First-principles data

With HSE06 on r2SCAN geometries, we obtain for an O atom (bonded to 3 In and 1 Ga; 3.86 Å from the defect) at interstitial H (charge +1; as a hydroxyl; nearest metals Zn at 2.5 Å, Zn at 2.5 Å, In at 2.8 Å, In at 2.8 Å and Ga at 2.9 Å) in underdense amorphous InGaZnO₄ of density 5.24 g/cm³ (remark: such values missed their lab check; a learned potential made the glass; includes a lasting rearrangement of the glass) an oxygen-17 quadrupolar coupling C_Q of 2.77 MHz.